Computed values

## zincblende InSb, point defect Rh_In
DD-RSH-CAM results
closest rhodium–antimony distance, charge state 0: 2.53 Å
off-center displacement of Rh (charge state 0): 0.20 Å
closest rhodium–antimony distance, charge state -1: 2.56 Å
off-center displacement of Rh (charge state -1): 0.11 Å

## Ni at the coincidence interface of Ru(0001) with Si-terminated 3C-SiC(111), one solute atom per 0.76 nm², matched at 4:3 surface cells, rotated by 30°, SiC strained by 1.4% and 1.4%
RPBE results
remark: not checked against measurements; an idealized interface, with no sites tried inside the SiC
solute segregation energy to the lowest-energy site from a substitutional site in bulk Ru (negative if bound): -0.52 eV

## ligand-exchange pathway from SnH₂(CH₃)₂ + BH₃ to SnH₃(CH₃) + BH₂CH₃ in the gas phase
PBE0-D3(BJ)//ωB97X-D3(BJ) results
remark: not checked against measurements
enthalpy of the singlet transition state relative to the separated reactants at 298 K: 14.5 kJ mol⁻¹

## monoclinic O₂Zr (space group P2₁/c), Hᵢ–Al_Zr center, charge -1, spin 1/2, about C1 symmetry, nucleus: Zr with 7 O at 2.05 to 2.30 Å, 5.79 Å from the atom with the most spin
DD-PBE0 on HSE06 geometries results
remark: hardly checked against measurements for such a metal; this charge is never the stable one; the orbital term is left out, and may be large; the isotropic part lacks core polarization
anisotropic component (A∥ − A_iso)/2 of the ⁹¹Zr hyperfine tensor: 0.41 MHz

## Al-decorated Σ9 (114)[11̄0] symmetric tilt grain boundary in bcc W, substitutional solute on the W site, 4.69 atoms nm⁻²
LAK + Landauer transport results
remark: the same calculation in r2SCAN missed its lab check on pure metals' clean boundaries; may not be converged
segregation-induced change in GB specific resistance: 0.52 fΩ m²
Sharvin-corrected specific resistance: 2.07 fΩ m²
mean electron reflection probability: 61.2 %
specific Landauer conductance (per unit area): 0.2964 ×10¹⁵ S/m²

## WC (space group P-6m2), WC-type structure, in tension along [2-1-13], other stresses relaxed
PBEsol results
remark: past the first instability in r2SCAN
Cauchy stress at 15% tensile strain: 61.0 GPa
Cauchy stress at 17.5% tensile strain: 61.6 GPa
Cauchy stress at 20% tensile strain: 59.4 GPa

## Ge dangling-bond defect (three Si nearest neighbors) near the interface of SiO₂ with (001)-oriented relaxed Si₀.₇₅Ge₀.₂₅, 0.5 Å into the Si0.75Ge0.25 from interface 2, total charge 0, reaction: Ge• + H2O → Ge-OH + H
HSE06 results
remark: one path at one site in one model; the released atom ends up bonded, not free; an end point may not be fully relaxed; the path dips below its start; the reactants have a lower arrangement; not checked against measurements
initial-state energy relative to the isolated neutral dangling bond and gas-phase H₂O: 0.16 eV

## NbOI₂-type TaOClBr monolayer, Cl/Br bridge-ordered, metals dimerized across Cl, relaxed from a polar start
r²SCAN+rVV10 results
remark: not checked against measurements; it has no polar well; another form is lower than the polar one
Ta-O distance for Ta with 6 neighbors: 1.92 Å
Ta-Cl distance for Ta with 6 neighbors: 2.44 Å
Ta-Br distance for Ta with 6 neighbors: 2.67 Å